We ran optB88-vdW on Ga(In) in BaAu2InBi in No. 119 (1-in-5 replacement) (remark: doubtful: it includes the strain energy of another functional's geometry) and found that its ΔE_sub is 0.10 eV.

We ran r²SCAN on the Ca2RuSi2(010) surface in No. 12 (film thickness 8.5 Å) and found that its average nearest-neighbor distance ⟨dNN⟩ is 2.582 Å, its film thickness (nucleus to nucleus) is 6.800 Å and its closest atom–atom distance is 2.283 Å.

We ran PBEsol on a (110) slab of Sc4PdIn3 (~9 Å thick, indexed on the ordered crystal's axes, outermost In replaced by Tl) and found that its average nearest-neighbor distance ⟨dNN⟩ is 2.928 Å, its separation of the outermost nuclei along the surface normal is 7.184 Å and its nearest-neighbour separation between a substitutional atom and the host film is 3.049 Å.

When a neutral Sn vacancy in Au5Sn2Sb2 in C2/m (27-atom cell) is calculated with HISS, the average DOS within approximately ±0.4 eV of the Fermi level is 0.322 states/eV per atom.

When Ce(W) in C40 tungsten silicide (1-in-9 replacement) is calculated with HSE06, the ΔE_sub is 2.36 eV.

We ran vdW-DF2 on the (010) surface of Cd3Hg2STe4 in P1 (6.7 Å film) and found that its VBM depth below vacuum is 5.48 eV.

We ran SevenNet-0 (machine-learned potential) on La3AgAl3Ge2 in No. 189 (remark: without LO-TO splitting) and found that its ω_max(Γ) is 220 cm⁻¹.

When LaYP2 in No. 166 is calculated with PBEsol, the volume is 24.3 Å3/atom.

When Ta(Nb) (site 1 of 3) in Zr3Nb3C2N4 in No. 99 (1-in-12 replacement) is calculated with r2SCAN+rVV10 (remark: doubtful: it includes the strain energy of another functional's geometry), the ΔE_sub is 0.12 eV.

We ran HSE06 on Bi substituting for Ge (site 3 of 4) in W5Ge4Si6 in I4mm (25% Bi) and found that its average DOS within approximately ±0.4 eV of the Fermi level is 0.323 states/eV per atom.

We ran HSE06 on Ba2La2Si3Ge in Cm and found that its computed VBM–CBM gap is 0.00 eV.

We ran PBEsol on neutral Mn(i) in HgMnO3 in No. 148 (30 atoms per supercell) (remark: doubtful: the moment doesn't fit the electron count, so bands are partly filled on this k-mesh) and found that its net spin magnetisation per cell is 4.681 μB and its maximum site-projected spin moment is 3.962 μB.